First-principles data

| Compound | Case | Theory | Remark | Result |
|---|---|---|---|---|
| gas-phase dissociative ionization e⁻ + HfCl2(NMe2) → HfCl2 + NMe2⁺ + 2 e⁻ | - | PBE0-D3(BJ)//ωB97X-D3(BJ) | not checked against measurements; a ground state's spin is unsure; the ion is taken intact, though it has a lower isomer | thermodynamic threshold (T = 0 K) 12.79 eV |
| H-covered Si(001)-(2×1) with rebonded SB step edges, apart from the reacting sites | reaction SiH2Cl2(g) → SiH2Cl* + Cl* (dissociative adsorption) at the two atoms of the upper terrace's last dimer (bare Si and bare Si), 4.73 nm² surface cell | transition-state theory on HSE06-D3(BJ)//r2SCAN+rVV10 | r2SCAN+rVV10 missed its lab check on barriers | common logarithm of the rate constant in s⁻¹ for the adsorbed reactant to cross the barrier at 800 °C 11.3; common logarithm of the rate constant in s⁻¹ for the adsorbed reactant to cross the barrier at 1000 °C 11.4 |